Formula; Case; Method; Remark; Defect-induced shift in the Si 2p binding energy of the same atom [eV]
(001)Si/SiO₂ structure (model no. 2); "Si atom (bonded to 1 H at 1.55 Å, 1 O at 1.73 Å and 3 Si at 2.40 to 2.52 Å; bonded to the added H; 2.0 Å into the Si from the interface) at interstitial H (charge -1; 2.5 Å into the Si from the interface) in a stack"; HSE06 ΔSCF; "atoms' shifts narrowly missed their lab check; one small model of the interface; the frozen core made Si's shifts 12% too large in test molecules"; -0.94